First-principles data

Compound; Case; Functional; Remark; Average first-shell distance around hafnium [angstrom]; Hf off-center displacement [angstrom]; Mean NN distance dNN of the replaced atom (undoped host) [angstrom]
hafnium-doped 2H-MoS2 (P63/mmc) at a doping level of 7.7×10²⁰ atoms/cm³ (4.17% Mo-site substitution); bulk layered crystal, periodic array of neutral dopants, at the undoped r2SCAN+rVV10 lattice, site symmetry -6m2; r²SCAN+rVV10; not checked against measurements; 2.489; 0.00; 2.405